Computed values

When the hcp Ti (31-44) twin boundary is calculated with r2SCAN, the closest Ti-Ti approach is 2.51 Å.